Simulation summary

Calculations on substitutional indium on the aluminum site ($\mathrm{In_{Al}}$) in α-aluminum(III) oxide (charge -1, spin 1/2, about C3 symmetry, nucleus: Al with 6 O at 1.85 to 1.99 Å, 4.84 Å from the atom with the most spin, mean of 3 alike) with hybrid DFT (HSE06) (remark: this charge is never the stable one) yield a quadrupole coupling eQVzz/h of ²⁷Al of 2.40 MHz, a field-gradient asymmetry η of 0.46, a net spin on the atom (in its Voronoi cell) of 0.002 electrons and a net s spin on the atom (in its PAW sphere) of 0.001 electrons.

With hybrid DFT (HSE06), we obtain for C on Al's site in wurtzite AlN (P63mc) (charge 0, spin 1/2, about Cs symmetry, nucleus: Al with 4 N at 1.85 to 1.99 Å, 3.06 Å from the atom with the most spin, mean of 2 alike) a quadrupole coupling eQVzz/h of ²⁷Al of 7.05 MHz, a field-gradient asymmetry η of 0.64, a net spin on the atom (in its Voronoi cell) of 0.012 electrons, a net s spin on the atom (in its PAW sphere) of 0.002 electrons, a net p spin on the atom (in its PAW sphere) of 0.002 electrons and a net d spin on the atom (in its PAW sphere) of 0.002 electrons.